Simulation summary

We ran r2SCAN+rVV10 on P63mc CdS(0001)A on R-3m Bi2Se3(0001) and found that its work of separation is 0.370 J/m², its shortest distance across is 2.99 Å and its interface dipole is 0.398 eV. We ran r2SCAN+rVV10 with HSE06 band edges on the P-3m1 HfS2(0001)/Fm-3m HfO2(111) interface and found that its valence offset (film less substrate) is 0.542 eV and its conduction offset (film less substrate) is -3.04 eV.